{"compound": "HfZrRe4", "space_group": "P63mc", "method": "DFT-LDA", "density of states within about 0.4 eV of the Fermi level [states/eV per atom]": 0.921}